| Formula | Symmetry | Case | Method | Remark | Result |
|---|---|---|---|---|---|
| fluorinated hexagonal (wurtzite) ZnO(10$\bar{1}$0) with a surface F density of 11.9 nm⁻² | - | surface Zn atom (bonded to 3 O, and to Cl of the adsorbate; 2.6 Å below the adsorbate-free surface's top heavy atom) beside reacted TiCl4 (split into Cl3Ti (on F, O and Zn) and Cl (on Zn)), areal coverage of 0.75 per square nanometer | r²SCAN on r²SCAN+rVV10 geometries | the surface is metastable, as it has a lower form; other products may be lower | Bader charge of Zn (ground state) 1.25 e; Bader charge of Zn (with the core hole, counting its charge) 1.82 e |
| Ti$_{2}$CN | I4$_{1}$/amd, No. 141 | zinc-for-carbon substitution (ZnC), ordered phase of the alloy | r2SCAN meta-GGA | - | Bader charge of Zn -0.82 e; magnetic moment of Zn 0 μB; relaxation volume 10.1 Å³; shortest Zn-Ti distance 2.32 Å |
| Pd2Si | P-62m | Zn migration by the interstitial mechanism | r2SCAN meta-GGA | - | Bader charge of Zn (in the lowest state) 0.40 e; magnetic moment of Zn (in the lowest state) 0 μB; relaxation volume (in the lowest state) 15.7 Å³; shortest Zn-Pd distance (in the lowest state) 2.46 Å; shortest Zn-Si distance (in the lowest state) 2.61 Å |